Calculated properties

transition state for the gas-phase ligand-exchange reaction IrCl3 + SiH(CH3)3 → IrHCl2 + SiCl(CH3)3, triplet pathway, step 2 of 2 by ωB97X-D3(BJ) → magnitude of the imaginary frequency 146 cm-1, Ir-Si distance (additional bond between the two reactants) 2.68 Å, Ir-Si Mayer bond order (additional bond between the two reactants) 0.42, total Hirshfeld charge on the first reactant's atoms -0.23 e, net spin population on the first reactant's atoms 1.97